First-principles data

DFT (LDA) predicts that Pb2AsTaO6 (space group #38) has a reciprocal of the direction-averaged inverse hole effective mass of 0.343 m0.